In4AlB3Sb4As4 [Imm2] / PBE+D3(BJ) / formation energy per atom 0.24 eV atom⁻¹
monoclinic MgHfRe2Fe2 [Pm, no. 6] / MACE-MPA-0 (machine-learned potential) / formation energy per atom -0.07 eV atom⁻¹